Simulation summary

r2SCAN run on Al₈Cu₄Y (I4/mmm, tetragonal), Heᵢ finished: Eb of one added He atom = -3.05 eV, ΔV on adding one He atom = 11.5 Å³, change in total cell magnetisation on addition of one helium atom = 0.00 μB
r2SCAN run on TaCeC₂ (C2/m, monoclinic), Heᵢ finished: Eb of one added He atom = -2.21 eV, ΔV on adding one He atom = 6.1 Å³, change in total cell magnetisation on addition of one helium atom = 0.00 μB
r2SCAN run on cubic Zr2C (Fd-3m), interstitial He finished: Eb of one added He atom = -1.92 eV, ΔV on adding one He atom = 2.7 Å³, change in total cell magnetisation on addition of one helium atom = 0.00 μB
r2SCAN run on Zr₄MgC₂N₃ (P3m1, trigonal), Heᵢ finished: Eb of one added He atom = -1.31 eV, ΔV on adding one He atom = 2.4 Å³, change in total cell magnetisation on addition of one helium atom = 0.00 μB